half-Heusler BiPdY | r2SCAN | density: 8.98 g cm⁻³ | energy relative to the most stable decomposition products: -144 meV atom⁻¹ | atomization energy per atom: 4.55 eV/atom
Sn$_{2}$GaBa (I4/mmm, #139) | r2SCAN | formation enthalpy: -0.41 eV/atom
OsNpUB$_{6}$ (Pbam, #55) | r2SCAN | highest magnetic moment on any atom: 2.43 μB | saturation magnetization: 0.00 T | absolute spin polarisation at the Fermi level: 0.0 % | energy advantage of parallel spin alignment over the best alternative arrangement: -102 meV per magnetic atom
WO2I2 (Imm2) | r2SCAN+rVV10 | density: 6.36 g cm⁻³ | energy relative to the most stable decomposition products: -27 meV atom⁻¹ | atomization energy per atom: 4.75 eV/atom [expt.: WO2I2 (monoclinic): density 6.39 g/cm³ (298 K)]
C$_{2}$N$_{2}$S (Pmn2$_{1}$, #31) | r2SCAN+D4 | density: 1.41 g cm⁻³
LuTaO4 (P2/c) | HSE06 | calculated VBM–CBM gap: 6.04 eV
EuOs2Si2 (I4/mmm) | r2SCAN | density: 11.23 g cm⁻³ | energy relative to the most stable decomposition products: -145 meV atom⁻¹ | atomization energy per atom: 6.19 eV/atom | density of states at the Fermi level: 0.77 per eV per atom
HgPb$_{4}$S$_{5}$ (C2/m, #12) | r2SCAN+rVV10 | density: 7.61 g cm⁻³ | energy relative to the most stable decomposition products: 12 meV atom⁻¹ | atomization energy per atom: 3.43 eV/atom
PtF3 (R-3) | r2SCAN | G-modulus: 17 GPa | elastic modulus (E): 46 GPa
Sn$_{2}$InBr$_{5}$ (I4/mcm, #140) | r2SCAN+rVV10 | atomic volume: 30.4 Å³ per atom
AgVF6 (P312), element: Li | derived from the filling of voids (a learned potential's choice of filling) | Li intercalation capacity: 96 mAh/g
Bi$_{3}$NiRb (P6$_{3}$/mmc, #194) | r2SCAN+rVV10 | atomic volume: 30.3 Å³ per atom